Calculations on a surface Cu atom (bonded to 9 Cu, and to C of the adsorbate; 0.1 Å above the adsorbate-free surface's top heavy atom; one of 3 alike) beside reacted Fe(CO)5 (split into C4FeO4 (on Cu) and CO (on Cu)) on bare Cu(111) slab (coverage 1.14 per nm²) with PBEsol ΔSCF on r2SCAN+rVV10 geometries (remark: its lab check passed, but had no case like this; other products may be lower) yield a Cu 2p3/2 binding energy (referenced to the Fermi level, calibrated to one measured line) of 933.01 eV and a Cu 2p3/2 binding energy shift relative to the substrate peak of 0.20 eV.